We ran MACE-MPA-0 (machine-learned potential) on In2Ga2Al2AsSb5 (P1) and found that its Hill-averaged shear modulus GH is 22.58 GPa, its E_Hill is 58.49 GPa, its maximum zone-centre phonon frequency ω_max of the modelled cell is 303.6 cm⁻¹, its ΔE_mix vs. C2 Ga4Al2AsSb5 and C2 In4Al2AsSb5 is 6.372 meV per atom, its Poisson's ratio (Voigt–Reuss–Hill average) is 0.295 and its theoretical Vickers hardness (Hv, empirical model) is 3.409 GPa.